r2SCAN+rVV10 run on Na2(BH4)Cl(001) slab (P4/nbm) finished: semilocal ionisation energy = 7.05 eV, semilocal electron affinity = 0.46 eV
r2SCANh run on ordered Ge0.5Si0.5S2 (I-4) finished: formation energy = -0.59 eV/atom
r2SCAN run on CsSc3O5 (Cmcm) finished: shear modulus = 34 GPa, Young's modulus = 90 GPa
r2SCAN run on Mn6TiO8 (Fm-3m) finished: density = 4.97 g/cm³, energy above competing phases = 62 meV/atom, cohesive energy = 5.27 eV/atom
HSE06+D3 run on ordered Ge0.0625Si0.9375C (Pm) finished: net magnetic moment = 0.00 μB/atom
r2SCAN run on SrYMgTaO6 (Pc) finished: shear modulus = 83 GPa, Young's modulus = 210 GPa
r2SCAN run on YFe11B (P4/nmm) finished: net magnetic moment = 2.14 μB/atom
r2SCAN run on BaCu2O4 (C2/m) finished: density = 4.96 g/cm³, energy above competing phases = 42 meV/atom, cohesive energy = 4.43 eV/atom
PBEsol run on W2Co3Si Laves phase(10-13) slab, nonmagnetic calculation finished: surface energy = 3.27 J/m2
r2SCAN run on NiFeTe (R3m) finished: shear modulus = 41 GPa, Young's modulus = 108 GPa
r2SCAN run on Na3Ca2SbO6(103) slab (Fddd) (remark: on (103), nearest to O) finished: barrier to splitting gaseous H2 in r2SCAN = 0.05 eV, barrier to splitting adsorbed H2 in r2SCAN = 0.13 eV, transition-state energy for splitting H2 in r2SCAN = 0.05 eV
r2SCAN+rVV10, against HSE06's band edges run on HgBe3Te4 (I-42m), interstitial H atom finished: defect's donor level, below the conduction-band bottom = 1.24 eV, defect's acceptor level, above the valence-band top = 0.69 eV, defect's deepest level, from the nearer band edge = 0.69 eV, formation energy of interstitial H⁺ at the valence-band top = 1.31 eV
r2SCAN+rVV10 run on YSI(0001) slab (R3m) finished: surface energy = 0.12 J/m2
r2SCAN run on CrB-type YSi (Cmcm) finished: net magnetic moment = 0.00 μB/atom
r2SCAN run on ScMg2Ni (Cmcm) finished: bulk modulus = 57 GPa
r2SCAN+rVV10 run on Cu5Sn4Bi2 (P-3m1) (remark: with most of the surface rearranged) finished: mean surface energy of the equilibrium shape = 0.64 J/m², share of the equilibrium shape on its main form of face = 47 %, flatness of the equilibrium shape = 2.12, elongation of the equilibrium shape = 1, sphericity of the equilibrium shape = 0.84, formation energy of a 5 nm particle = 0.152 eV per atom
r2SCAN+rVV10 run on Sr3Th3F16 (P31m) finished: density = 6.65 g/cm³, cohesive energy = 6.01 eV/atom
the study of adsorption in HSE06 (starting from r2SCAN's structures) run on CaCu3Al2(11-20) slab (P6/mmm) finished: adsorption energy of H by HSE06 = -0.64 eV, adsorption energy of N by HSE06 = -0.86 eV, adsorption energy of H less that of N by HSE06 = 0.21 eV
r2SCAN+rVV10 run on Ag2SiSe3 (Cmc21), neutral Ag-site vacancy finished: change of the net moment by a vacancy = 0.00 μB
PBEsol run on Na4Sb2O5 (Cm) finished: formation energy = -1.45 eV/atom
r2SCAN run on AgVWO6 (P-1) finished: density = 6.25 g/cm³, energy above competing phases = 12 meV/atom, cohesive energy = 5.66 eV/atom
r2SCAN run on Rh2HfGa (I4/mmm) finished: density = 12.33 g/cm³, energy above competing phases = -78 meV/atom, cohesive energy = 6.00 eV/atom, states at Fermi level = 0.24 per eV per atom
PBEsol run on PbBiAlTiO6 (P42/m) finished: density = 7.19 g/cm³, energy above competing phases = 19 meV/atom
HSE06 run on Sr11P6O2 (Ibam) finished: calculated least direct gap = 2.19 eV